{"formula": "cubic MnRb₂I₆", "sg": "Fm3̄m, #225", "xc": "r2SCAN meta-GGA", "formation energy [eV/atom]": -1.19}
{"formula": "rhombohedral Co₅Rh₂", "sg": "R3̄m, #166", "case": "(112̄0) facet, film thickness 6.4 Å", "xc": "DFT (PBEsol)", "surface energy [J/m2]": 2.65}
{"formula": "tetragonal ZrPdAs₂", "sg": "P4/nmm, #129", "case": "(1 0 0) facet, film thickness 3.9 Å", "xc": "HSE06 hybrid DFT", "remark": "doubtful: it includes the strain energy of another functional's geometry", "surface energy [J/m2]": 1.06}
{"formula": "trigonal Al₃Ga₂InP₆", "sg": "P3m1, #156", "case": "V_Ga (q = 0) center (site 2 of 2), supercell size: 48 atoms", "xc": "WC", "remark": "doubtful", "net spin moment of the cell [μB]": 1.017}
{"formula": "monoclinic PdAg₂O₂", "sg": "C2/m, #12", "case": "V_O (q = 0) center, vs. pure elements, 35 atoms/cell", "xc": "r2SCAN meta-GGA", "formation energy [eV]": 1.71}
{"formula": "orthorhombic Zn₄Mg₃O₇", "sg": "Imm2, #44", "case": "V_O (q = 0) center (site 3 of 4), vs. pure elements, 28 atoms/cell", "xc": "MS1", "remark": "doubtful: it includes the strain energy of another functional's geometry", "formation energy [eV]": 4.29}
{"formula": "Hf2In5", "sg": "P4/mbm", "xc": "r2SCAN+SOC", "density of states within about 0.4 eV of the Fermi level [states/eV per atom]": 0.484}
{"formula": "orthorhombic PdCs₂Te₂", "sg": "Pbam, #55", "xc": "MACE-MPA-0 (machine-learned potential)", "bulk modulus [GPa]": 18}
{"formula": "tetragonal AlCoMn₂", "sg": "P4mm, #99", "case": "(1 1 0) facet, film thickness 8.0 Å", "xc": "DFT (PBEsol)", "remark": "doubtful", "calculated band gap [eV]": 0.00}
{"formula": "Nb3IrPt2", "sg": "P4/mmm", "xc": "r2SCAN meta-GGA", "volume [Å³/atom]": 16.1}
{"formula": "BaCuP2O7", "sg": "P-1", "case": "neutral O vacancy (site 4 of 7), 44-atom cell", "xc": "DFT (PBEsol)", "remark": "doubtful", "calculated widest gap near the Fermi level [eV]": 2.954}
{"formula": "Fe2HfF8", "sg": "I-42m", "xc": "PET-OMat-S (machine-learned potential)", "bulk modulus [GPa]": 106}
{"formula": "monoclinic Ge₃SiC", "sg": "Cm, #8", "case": "P_C center (next to 3 Ge and 1 Si), 1 out of 6", "xc": "TM", "density of states within about 0.4 eV of the Fermi level [states/eV per atom]": 0.123}
{"formula": "AlIn2GaAs4", "sg": "P-42m", "xc": "r2SCAN meta-GGA", "volume [Å³/atom]": 25.5}
{"formula": "Mg2SeTe", "sg": "P3m1", "case": "(11-20) surface, 11.0 Å film", "xc": "DFT (PBEsol)", "electron affinity [eV]": 3.47}
{"formula": "monoclinic Ge₂Mg₂Se₂STe", "sg": "Cm, #8", "xc": "r2SCAN meta-GGA", "onset of strong absorption (10 per μm) [eV]": 1.885, "reflectance at 589 nm [%]": 45.92, "refractive index at 589 nm": 4.908, "extinction coefficient at 589 nm": 1.182, "refractive index at 193 nm": 1.639, "extinction coefficient at 193 nm": 1.995}
{"formula": "tetragonal Pt₄Rh₄Mo", "sg": "I4/mmm, #139", "case": "(1 0 0) facet, film thickness 16.3 Å", "xc": "r2SCAN+SOC", "work function [eV]": 5.11}
{"formula": "tetragonal Co₃Si", "sg": "I4/mcm, #140", "case": "Ge_Si center, 1 out of 8", "xc": "r2SCAN meta-GGA", "remark": "doubtful: the cell isn't fully relaxed", "substitution energy [eV]": 0.94}
{"formula": "orthorhombic InMg₅", "sg": "Amm2, #38", "case": "(1 0 0) facet, film thickness 6.5 Å", "xc": "HSE03", "density of states within about 0.2 eV of the Fermi level [states/eV per atom]": 0.480}
{"formula": "rhombohedral CuAgF₆", "sg": "R3̄, #148", "xc": "SevenNet-0 (machine-learned potential)", "volume [Å³/atom]": 14.8}
{"formula": "tetragonal NbTiCN", "sg": "I4₁md, #109", "case": "(1 1 0) facet, film thickness 4.6 Å", "xc": "HSE06 hybrid DFT", "density of states within about 0.2 eV of the Fermi level [states/eV per atom]": 0.350}
{"formula": "orthorhombic Ag₄ZnMgSi₂S₈", "sg": "Amm2, #38", "xc": "B1WC", "onset of strong absorption (10 per μm) [eV]": 3.933, "reflectance at 589 nm [%]": 17.77, "refractive index at 589 nm": 2.458, "extinction coefficient at 589 nm": 0.000, "refractive index at 193 nm": 2.494, "extinction coefficient at 193 nm": 1.268}
{"formula": "Mg7In2", "sg": "P-31m", "case": "neutral O interstitial, 27-atom cell", "xc": "DFT (PBEsol)", "density of states within about 0.4 eV of the Fermi level [states/eV per atom]": 0.389}
{"formula": "tetragonal In₄B₄P₂SbAs₅", "sg": "I4̄2m, #121", "xc": "DFT-LDA", "density of states within about 0.4 eV of the Fermi level [states/eV per atom]": 0.081}
{"formula": "L12 Pt₃Cr", "sg": "Pm3̄m, #221", "case": "(1 1 1) facet, film thickness 4.5 Å", "xc": "PBEsol+DMFT", "largest lasting moment of a d shell in the paramagnet [μB]": 3.843, "largest instantaneous moment of a d shell [μB]": 4.017}
{"formula": "TaCrN", "sg": "P31m", "case": "O substituting for N (site 2 of 2), 1 in 9", "xc": "BEEF-vdW", "substitution energy [eV]": -0.49}
{"formula": "Ca4La2As3O2", "sg": "I4/mmm", "xc": "OFR2", "calculated band gap [eV]": 0.00}
{"formula": "orthorhombic Au₂LaGe₂", "sg": "Fmmm, #69", "xc": "r2SCAN meta-GGA", "density of states within about 0.4 eV of the Fermi level [states/eV per atom]": 0.277}
{"formula": "hexagonal CoFe₅Mn₂", "sg": "P6̄m2, #187", "xc": "DFT (PBEsol)", "volume [Å³/atom]": 9.9}
{"formula": "hexagonal tungsten carbide", "case": "Si_C center, Si doping level: 5.56%", "xc": "DFT (PBEsol)", "density of states within about 0.4 eV of the Fermi level [states/eV per atom]": 0.190}
{"formula": "palladium selenite", "case": "V_Pd (q = 0) center in a sheet, vs. pure elements, 40 atoms/cell", "xc": "HSE06 hybrid DFT", "remark": "doubtful: it includes the strain energy of another functional's geometry", "formation energy [eV]": 4.05}
{"formula": "2H-niobium diselenide", "case": "Ti_Nb center, 1 out of 8", "xc": "r2SCAN+rVV10", "lattice constant c [Å]": 12.99, "mean distance from the doped site to its 6 nearest neighbours [Å]": 2.581}